Calculated properties

- ordered MgSe$_{0.5}$Te$_{0.5}$ (space group No. 166): GGA-PBEsol longitudinal speed of sound in a polycrystal 4.810 km/s, transverse speed of sound in a polycrystal 2.847 km/s, elastic Debye temperature 330.4 K